Calculated properties

| formula | system | theory | remark | result |
|---|---|---|---|---|
| amorphous Ga-Zn oxide (Ga:Zn = 2:1) | O atom (bonded to 3 Ga; 3.61 Å from the defect) at interstitial H (charge -1; as a hydroxyl; nearest metals Ga at 2.4 Å, Zn at 2.5 Å, Zn at 2.6 Å, Zn at 2.6 Å and Ga at 2.7 Å) | HSE06 on r2SCAN geometries | such values missed their lab check; a learned potential made the glass; metals trap two of the electrons; includes a lasting rearrangement of the glass | oxygen-17 quadrupolar coupling C_Q 6.35 MHz |
| bare θ-TaN(0001), ending in Ta | ordered monolayer of the carboxylic acid C19H38O2 (R-COOH → RCOO* + ½ H2, R = octadecyl) | optB88-vdW on rev-vdW-DF2 geometries | not checked against measurements; the uncoated surface has a lower, rebuilt form; a small difference, which magnifies errors; at one density or more, a carboxylate has bent over, and binds through its carbon too | differential reaction energy per molecule from 4.48 to 5.38 molecules/nm² (negative = favorable) -3.5 eV |